First-principles data

the study of a defect (r2SCAN+rVV10, against HSE06's band edges, with one trapped carrier's self-interaction removed) gives a phosphorus atom occupying a sulfur lattice site in Cd₂KS₄Y (space group R3m) an E_form (mid-gap Fermi level, growth conditions favoring the defect) of 0.84 eV.
the study of a defect (r2SCAN+rVV10, against HSE06's band edges) gives a hydrogen interstitial in ordered In₀.₅Al₀.₅Sb (space group I4̄2d) an E_form (mid-gap Fermi level, growth conditions favoring the defect) of 1.79 eV.
the study of a defect (r2SCAN, against HSE06's band edges) gives interstitial Ru in ZnP2O6 (space group C2/c) an E_form (mid-gap Fermi level, growth conditions favoring the defect) of 4.90 eV and a Ru_i formation energy (E_F at midgap, elemental Ru reference) of 4.90 eV.
the study of a defect (r2SCAN, against HSE06's band edges) predicts that O vacancy in LiLa2SbO6 (space group P21/c) has an E_form (mid-gap Fermi level, growth conditions favoring the defect) of 1.43 eV.